DFT results

crystal  case  method  remark  transition level above valence band of amorphous In3GaZn2O8 (0/-2) [eV]
interstitial O near the interface of amorphous Al2O3 on amorphous In3GaZn2O8  5.0 Å into the amorphous Al2O3 from interface 2, bonded to 2 Al + 1 O at charge 0, bonded to 3 Al at charge -2  DFT-r2SCAN  one site in one model; its depth differs with its charge; the same calculation in HSE06 missed its lab check  0.78
interstitial O near the interface of amorphous HfO2 on amorphous In3GaZn2O8  0.3 Å into the amorphous In3GaZn2O8 from interface 2, bonded to 1 Hf + 1 In + 1 O at charge 0, bonded to 2 Hf + 1 In at charge -2  DFT-r2SCAN  one site in one model; one charge is only metastable; the glass itself may hold the carrier; its depth differs with its charge; the same calculation in HSE06 missed its lab check  1.20